First-principles data

r2SCAN+rVV10 run on P21/c HfO2 with 12.5% of the cations replaced by Y and 6.25% by W, fully relaxed, single Hf26Y4W2O64 SQS finished: lattice angle β = 99.1 deg, V/N_cation = 34.71 Å³
r2SCAN+rVV10 run on P21/c monoclinic phase of Hf0.25Zr0.75O2 with Si dopants occupying 6.25% of cation sites, fully relaxed, single Zr23Hf7Si2O64 SQS finished: lattice angle β = 100.1 deg, V/N_cation = 34.91 Å³